Computed values

Task: estimate the HSE06 result for CdBeSe2 (P-4m2).
Answer: calculated bandgap 2.47 eV

Task: estimate the r2SCAN result for Cu2AuF6 (P-1).
Answer: elastic modulus c$_{44}$ 12.5 GPa, elastic modulus c$_{55}$ 5.9 GPa, elastic modulus c$_{66}$ 18.7 GPa, elastic modulus c$_{14}$ -5.1 GPa, elastic modulus c$_{15}$ 2.7 GPa and elastic modulus c$_{16}$ 1.9 GPa